According to HSE06, chalcopyrite AlCuS2 has a formation energy from the elements of -1.0 eV/atom.
At the r2SCAN level, CuCd4O5 (I4/m) shows a formation energy from the elements of -1.1 eV/atom.
According to SCAN, TiHf2Se3Te3 (Cm) (remark: doubtful: it includes the strain energy of another functional's geometry) has a formation energy from the elements of -1.1 eV/atom.
According to BEEF-vdW, C9H7Bi3 (P-1) (remark: doubtful: it includes the strain energy of another functional's geometry) has a formation energy from the elements of 0.4 eV/atom.
According to HSE06, HgPb2O2Cl2 (C2/m) has a formation energy from the elements of -1.0 eV/atom.
According to PET-MAD-S 1.6+D3(BJ) (machine-learned potential), YHBrI (P-3m1) has a formation energy from the elements of -1.7 eV/atom.
At the HSE06 level, Au3Sb (Pm-3m) shows a formation energy from the elements of 0.1 eV/atom.
According to PBEsol, SnCu3 (I4/mmm) has a formation energy from the elements of 0.0 eV/atom. When SnCu3 (orthorhombic Cu3Ti type, Pmmn) is measured, the formation enthalpy is -32.8 kJ/mol.
At the PET-OMAD-S (machine-learned potential) level, ZnSr4 (I4/mmm) shows a formation energy from the elements of -0.1 eV/atom.
At the MACE-MPA-0 (machine-learned potential) level, ZnNiY2 (P21/m) shows a formation energy from the elements of -0.4 eV/atom.
According to r2SCAN, Rb2FeSe2 (Ibam) has a formation energy from the elements of -1.0 eV/atom.
At the HSE06 level, GeSnS2Te2 (P-3m1) (remark: doubtful: it includes the strain energy of another functional's geometry) shows a formation energy from the elements of 0.0 eV/atom.
According to SevenNet-0 (machine-learned potential), AgCo4Ti5 (P4/mmm) has a formation energy from the elements of -0.4 eV/atom.
According to PET-OMat-S (machine-learned potential), Sn2Co2Ca (I4/mmm) has a formation energy from the elements of -0.2 eV/atom.
According to MACE-MPA-0 (machine-learned potential), Pd6SiSb (P4/mmm) has a formation energy from the elements of -0.4 eV/atom.
At the AM05 level, SrC2 (P-1) (initial space group P-1, form 2) (remark: doubtful: it includes the strain energy of another functional's geometry) shows a formation energy from the elements of 0.1 eV/atom. When SrC2 (tetragonal, I4/mmm) is measured, the formation enthalpy is -84.5 kJ/mol (298 K).